DFT results

Within detailed balance with unit sticking on optB88-vdW//rev-vdW-DF2, SiCl2I2 adsorbed on Ni-terminated δ-Ni2Si(100) (axes b < a < c) (remark: the same calculation in rev-vdW-DF2 missed its lab check on binding energies; some starts fell apart, so it may be short-lived) is found to have a log₁₀ of the desorption rate coefficient in s⁻¹ at 200 °C of -0.2, a log₁₀ of the desorption rate coefficient in s⁻¹ at 300 °C of 2.8 and a log₁₀ of the desorption rate coefficient in s⁻¹ at 400 °C of 4.9.
TiF3 adsorbed on Si-terminated C49-TiSi2(021) (axes a < c < b) was studied in detailed balance with unit sticking on RPBE//rev-vdW-DF2 (remark: the same calculation in rev-vdW-DF2 missed its lab check on binding energies; the surface itself rearranges), where its log₁₀ of the desorption rate coefficient in s⁻¹ at 200 °C equals 5.9, its log₁₀ of the desorption rate coefficient in s⁻¹ at 300 °C equals 8.0 and its log₁₀ of the desorption rate coefficient in s⁻¹ at 400 °C equals 9.4.
Within detailed balance with unit sticking on r2SCAN+rVV10//rev-vdW-DF2, CH2CCHCCH(ads) on Mo(111) (remark: the same calculation in rev-vdW-DF2 missed its lab check on binding energies) is found to have a log₁₀ of the desorption rate coefficient in s⁻¹ at 200 °C of -41.8, a log₁₀ of the desorption rate coefficient in s⁻¹ at 300 °C of -31.0 and a log₁₀ of the desorption rate coefficient in s⁻¹ at 400 °C of -23.4.
adsorbed AlI3 on Al/Ni-terminated NiAl(110) was studied in detailed balance with unit sticking on rev-vdW-DF2 (remark: this method missed its lab check on binding energies), where its log₁₀ of the desorption rate coefficient in s⁻¹ at 200 °C equals -4.2, its log₁₀ of the desorption rate coefficient in s⁻¹ at 300 °C equals -0.6 and its log₁₀ of the desorption rate coefficient in s⁻¹ at 400 °C equals 1.9.
Within detailed balance with unit sticking on optB88-vdW//rev-vdW-DF2, adsorbed TiF3 on N/Ti-terminated TiN(100) (remark: the same calculation in rev-vdW-DF2 missed its lab check on binding energies) is found to have a log₁₀ of the desorption rate coefficient in s⁻¹ at 200 °C of -10.9, a log₁₀ of the desorption rate coefficient in s⁻¹ at 300 °C of -5.9 and a log₁₀ of the desorption rate coefficient in s⁻¹ at 400 °C of -2.4.
Ru(tmm)(CO)3 adsorbed on Ru(10-15) (tmm: trimethylenemethane) was studied in detailed balance with unit sticking on r2SCAN+rVV10//rev-vdW-DF2 (remark: the same calculation in rev-vdW-DF2 missed its lab check on binding energies), where its log₁₀ of the desorption rate coefficient in s⁻¹ at 200 °C equals -39.3, its log₁₀ of the desorption rate coefficient in s⁻¹ at 300 °C equals -29.2 and its log₁₀ of the desorption rate coefficient in s⁻¹ at 400 °C equals -22.1.
1,3-CHD(ads) on Co(0001) (chd: 1,3-cyclohexadiene) was studied in detailed balance with unit sticking on rev-vdW-DF2 (remark: this method missed its lab check on binding energies), where its log₁₀ of the desorption rate coefficient in s⁻¹ at 200 °C equals -1.0, its log₁₀ of the desorption rate coefficient in s⁻¹ at 300 °C equals 2.3 and its log₁₀ of the desorption rate coefficient in s⁻¹ at 400 °C equals 4.5.
Within detailed balance with unit sticking on rev-vdW-DF2, NbBr4 on Si-terminated NbSi2(10-12) (remark: this method missed its lab check on binding energies) is found to have a log₁₀ of the desorption rate coefficient in s⁻¹ at 200 °C of -16.3, a log₁₀ of the desorption rate coefficient in s⁻¹ at 300 °C of -10.3 and a log₁₀ of the desorption rate coefficient in s⁻¹ at 400 °C of -6.1.
Al(CH3CH(CH2)CH3)3 adsorbed on Al/Sc-terminated Al3Sc(111) was studied in detailed balance with unit sticking on rev-vdW-DF2 (remark: this method missed its lab check on binding energies), where its log₁₀ of the desorption rate coefficient in s⁻¹ at 200 °C equals 2.6, its log₁₀ of the desorption rate coefficient in s⁻¹ at 300 °C equals 5.4 and its log₁₀ of the desorption rate coefficient in s⁻¹ at 400 °C equals 7.4.
CH3CH2I adsorbed on Cu(111) was studied in detailed balance with unit sticking on r2SCAN+rVV10//rev-vdW-DF2 (remark: the same calculation in rev-vdW-DF2 missed its lab check on binding energies), where its log₁₀ of the desorption rate coefficient in s⁻¹ at 200 °C equals 7.2, its log₁₀ of the desorption rate coefficient in s⁻¹ at 300 °C equals 8.7 and its log₁₀ of the desorption rate coefficient in s⁻¹ at 400 °C equals 9.7.
adsorbed CH3CCH on Sc–Si-terminated ScSi(010) (lattice constants ordered c < a < b) was studied in detailed balance with unit sticking on optB88-vdW//rev-vdW-DF2 (remark: the same calculation in rev-vdW-DF2 missed its lab check on binding energies), where its log₁₀ of the desorption rate coefficient in s⁻¹ at 200 °C equals -1.2, its log₁₀ of the desorption rate coefficient in s⁻¹ at 300 °C equals 2.1 and its log₁₀ of the desorption rate coefficient in s⁻¹ at 400 °C equals 4.3.
HCl/RhSi(011) (MnP-type, Si-terminated, axes b < a < c) was studied in detailed balance with unit sticking on optB88-vdW//rev-vdW-DF2 (remark: the same calculation in rev-vdW-DF2 missed its lab check on binding energies), where its log₁₀ of the desorption rate coefficient in s⁻¹ at 200 °C equals 10.4, its log₁₀ of the desorption rate coefficient in s⁻¹ at 300 °C equals 11.0 and its log₁₀ of the desorption rate coefficient in s⁻¹ at 400 °C equals 11.4.